## 4H-SiC in P63mc, Mg on Si's site next to a vacancy of C, on the hexagonal site of C and the quasi-cubic site of Si, net spin 1 μB at charge -1 and 0 μB at charge -2, in a metastable form at charge -1
HSE06 results
remark: such values missed their lab check
0 K emission peak width (FWHM) for capture of a VBM hole by the -2 charge state: 0.40 eV

## wurtzite GaN in P63mc, Ga on N's site, net spin 3 μB at charge +1 and 2 μB at charge 0
HISS results
remark: such values missed their lab check
emission bandwidth at 0 K for electron capture by a center of charge +1: 0.42 eV
0 K emission peak width (FWHM) for capture of a VBM hole by the 0 charge state: 0.40 eV